Formula  System  Theory  Remark  Shift of the onset of the O K-edge absorption (relative to the same atom without the defect) [eV]  Shift of the centroid of the O K-edge absorption (relative to the same atom without the defect) [eV]
amorphous InGaZnO4  O atom (of a hydroxyl; neighbours Zn at 1.94 Å (which has 4 O), In at 2.09 Å (5 O); H at 0.972 Å; 0.97 Å from the defect) at interstitial H (charge +1; as a hydroxyl; nearest metals In at 2.6 Å, Ga at 2.7 Å, Zn at 2.7 Å, Zn at 2.8 Å and Ga at 3.0 Å)  r²SCAN with a full core hole  such values missed their lab check; a learned potential made the glass  1.50  0.83